According to r2SCAN+rVV10, Fm-3m Pt(111) on P-3m1 Ag2F(01-11) has a W<sub>sep</sub> of 2.09 J m⁻², a minimum interfacial distance of 2.56 Å and a ΔΦ (Pt relative to Ag<sub>2</sub>F) of 1.10 eV.
According to r2SCAN+rVV10, cubic strontium sulfide (100) covered by cubic cuprous oxide (111) has a W<sub>sep</sub> of 1.14 J m⁻², a minimum interfacial distance of 2.21 Å and a dipole-induced potential shift at the interface of 1.53 eV.
At the r2SCAN+rVV10 level, monoclinic CuNbO<sub>3</sub> (021) covered by trigonal titanium diselenide (0001) (remark: this method failed a lab check: work of separation) shows a W<sub>sep</sub> of 0.328 J m⁻².
According to r2SCAN+rVV10, R-3m Sb(0001) on Fm-3m Pd(111), fit 3 has a W<sub>sep</sub> of 2.33 J m⁻², a minimum interfacial distance of 2.51 Å and a ΔΦ (Sb relative to Pd) of -1.30 eV.
According to r2SCAN+rVV10, cubic magnesium sulfide (100) covered by trigonal Ti<sub>3</sub>O (0001) (remark: this method failed a lab check: work of separation) has a W<sub>sep</sub> of 1.76 J m⁻².
According to r2SCAN+rVV10, hexagonal PtSb (10-10) covered by cubic ZrIr<sub>3</sub> (100) has a W<sub>sep</sub> of 2.97 J m⁻², a minimum interfacial distance of 2.55 Å and a ΔΦ (ZrIr<sub>3</sub> relative to PtSb) of 0.510 eV.
At the r2SCAN+rVV10 level, orthorhombic Ca<sub>3</sub>VN<sub>3</sub> (100) covered by cubic sodium iodide (100) shows a W<sub>sep</sub> of 0.528 J m⁻², a minimum interfacial distance of 2.43 Å and a dipole-induced potential shift at the interface of 1.03 eV.
According to r2SCAN+rVV10, orthorhombic Pd<sub>2</sub>B (110) covered by cubic scandium antimonide (100), fit 2 has a W<sub>sep</sub> of 1.76 J m⁻², a minimum interfacial distance of 2.64 Å and a ΔΦ (ScSb relative to Pd<sub>2</sub>B) of -0.0868 eV.
At the r2SCAN+rVV10 level, P3121 BaZnO2(0001) on R-3m B6As(01-12) shows a W<sub>sep</sub> of 2.84 J m⁻², a minimum interfacial distance of 1.40 Å and a dipole-induced potential shift at the interface of -2.53 eV.
According to r2SCAN+rVV10, cubic aluminum (111) covered by hexagonal Zr<sub>3</sub>Al<sub>3</sub>C<sub>5</sub> (0001), fit 2 has a W<sub>sep</sub> of 2.25 J m⁻², a minimum interfacial distance of 2.69 Å and a ΔΦ (Zr<sub>3</sub>Al<sub>3</sub>C<sub>5</sub> relative to Al) of -0.715 eV.
According to r2SCAN+rVV10, cubic cesium hexafluorogermanate (110) covered by hexagonal manganese bismuth (10-10) (remark: this method failed a lab check: work of separation) has a W<sub>sep</sub> of 0.213 J m⁻².
At the r2SCAN+rVV10 level, cubic calcium fluoride (110) covered by orthorhombic AlGaN<sub>2</sub> (100) [wurtzite (11-20)], fit 2 shows a W<sub>sep</sub> of 1.60 J m⁻², a minimum interfacial distance of 1.83 Å and a dipole-induced potential shift at the interface of 2.69 eV.
At the r2SCAN+rVV10 level, the Cu<sub>3</sub>Au (111)/V-ended vanadium aluminum carbide (0001) interface shows a W<sub>sep</sub> of 4.01 J m⁻², an adhesion work (no more than twice the surface energy of the metal) of 3.26 J m⁻², a contact angle θ of 0 deg and an interface spacing of 2.21 Å.
At the r2SCAN+rVV10 level, rhombohedral barium titanate (11-20) covered by orthorhombic iron diselenide (101) shows a W<sub>sep</sub> of 0.843 J m⁻², a minimum interfacial distance of 1.94 Å and a dipole-induced potential shift at the interface of 1.07 eV.
According to r2SCAN+rVV10, trigonal MgBe<sub>2</sub>N<sub>2</sub> (0001) covered by rhombohedral copper indium oxide (01-12), fit 2 has a W<sub>sep</sub> of 0.838 J m⁻², a minimum interfacial distance of 1.69 Å and a dipole-induced potential shift at the interface of 0.318 eV.
According to r2SCAN+rVV10, monoclinic lead sesquioxide (100) covered by cubic boron phosphide (110) has a W<sub>sep</sub> of 1.62 J m⁻², a minimum interfacial distance of 1.38 Å and a dipole-induced potential shift at the interface of 0.935 eV.
According to r2SCAN+rVV10, cubic strontium telluride (100) covered by rhombohedral PtCoO<sub>2</sub> (0001) (remark: this method failed a lab check: work of separation) has a W<sub>sep</sub> of 2.32 J m⁻².
At the r2SCAN+rVV10 level, P4/mmm TiAlN2(001) [rock salt (100)] on Fm-3m MgO(100), fit 2 (remark: this method failed a lab check: work of separation) shows a W<sub>sep</sub> of 0.649 J m⁻².
According to r2SCAN+rVV10, tetragonal hafnium oxide (100) covered by hexagonal aluminum nitride (11-20) has a W<sub>sep</sub> of 1.93 J m⁻², a minimum interfacial distance of 1.80 Å and a dipole-induced potential shift at the interface of 1.11 eV.
At the r2SCAN+rVV10 level, hexagonal Zr<sub>5</sub>Ge<sub>3</sub> (10-10) covered by cubic scandium monoselenide (100) shows a W<sub>sep</sub> of 2.02 J m⁻², a minimum interfacial distance of 2.75 Å and a ΔΦ (ScSe relative to Zr<sub>5</sub>Ge<sub>3</sub>) of -0.553 eV.
According to r2SCAN+rVV10, orthorhombic dicalcium silicate (100) covered by cubic cadmium selenide (110) has a W<sub>sep</sub> of 0.625 J m⁻², a minimum interfacial distance of 2.35 Å and a dipole-induced potential shift at the interface of 2.49 eV.
According to r2SCAN+rVV10, tetragonal Ca<sub>4</sub>Sb<sub>2</sub>O (001) covered by cubic rubidium chloride (100) has a W<sub>sep</sub> of 0.621 J m⁻², a minimum interfacial distance of 2.90 Å and a dipole-induced potential shift at the interface of -1.86 eV.
According to r2SCAN+rVV10, cubic lithium bromide (100) covered by tetragonal calcium tungstate (001) has a W<sub>sep</sub> of 0.752 J m⁻², a minimum interfacial distance of 1.95 Å and a dipole-induced potential shift at the interface of 0.0901 eV.
At the r2SCAN+rVV10 level, Pm-3m LaZn(110) on Fd-3m LiZn(111) shows a W<sub>sep</sub> of 1.41 J m⁻², a minimum interfacial distance of 2.45 Å and a ΔΦ (LaZn relative to LiZn) of 0.189 eV.